Calculated properties

Si: the Si(001) surface with 1 N, 2 O and 2 H added, structure b22044; PBEsol; energy from the start: -0.98 eV